W (110), bare, reaction [C4H9S]* + Mo(NtBu)2(NMe2)2 → NMe2* + [C4H9S]Mo(NtBu)2(NMe2) (Mo(NtBu)2(NMe2)2 = bis(tert-butylimido)bis(dimethylamido)molybdenum) at a full inhibitor layer of butanethiol (bound by BuSH → C4H9S* + ½ H2; 6.1 per nm²), less one molecule per cell,, surface cell area 1.48 nm², p = 10 Pa; transition-state theory on r2SCAN+rVV10 (remark: not checked against measurements; from a constrained structure, not a true saddle; the reference layer relaxed to a lower form; with estimated vibrations); log10 A (s⁻¹), reaction from the adsorbed state, 250 °C: 9.3; log10 of the surface reaction rate constant relative to the adsorbed state, k in s⁻¹, T = 250 °C: -63.6
bare TiN(100), reaction Ru(cymene)(chd) → Ru(cymene)* + chd* (Ru(cymene)(chd) = (1,3-cyclohexadiene)(p-cymene)ruthenium) at a full inhibitor layer of acetic acid (bound by AcOH → C2H3O2* + ½ H2; 5.6 per nm²), 1.78 nm² cell, gas at 10 Pa; transition-state theory on r2SCAN+rVV10 (remark: not checked against measurements; a surface atom is drawn up, over an unknown barrier; from a constrained structure, not a true saddle; its electronic state is in doubt; the inhibitors move aside, over an unknown barrier; with estimated vibrations); log10 A (s⁻¹), reaction from the adsorbed state, 250 °C: 12.6; log10 of the surface reaction rate constant relative to the adsorbed state, k in s⁻¹, T = 250 °C: -48.9
bare Cu(111), reaction Ru(EtCp)2 → Ru(EtCp)* + EtCp* (Ru(EtCp)2 = bis(ethylcyclopentadienyl)ruthenium) at a full inhibitor layer of 1,2,4-triazole (bound by triazole → C2H2N3* + ½ H2; 5.4 per nm²), 1.48 nm² cell, gas at 10 Pa; transition-state theory on r2SCAN+rVV10 (remark: not checked against measurements; a lower path may exist; from a constrained structure, not a true saddle; the inhibitors move aside, over an unknown barrier; with estimated vibrations); log10 A (s⁻¹), reaction from the adsorbed state, 250 °C: 13.9; log10 of the surface reaction rate constant relative to the adsorbed state, k in s⁻¹, T = 250 °C: -39.4
amorphous SiO2 with 4.1 OH/nm², reaction O-[C3H9Si]* + AlHMe2 → O-AlHMe* + [C3H9Si]Me (AlHMe2 = hydridodimethylaluminium) at a full inhibitor layer of (dimethylamino)trimethylsilane (bound by SiMe3(NMe2) + H* → SiC3H9* + C2H7N; 2.8 per nm²), less one molecule per cell,, surface cell area 1.45 nm², p = 10 Pa; transition-state theory on r2SCAN+rVV10 (remark: not checked against measurements; one patch of a glass that a learned potential made; the slab has a lower form; with estimated vibrations); log10 A (s⁻¹), reaction from the adsorbed state, 250 °C: 13.2; log10 of the surface reaction rate constant relative to the adsorbed state, k in s⁻¹, T = 250 °C: -2.6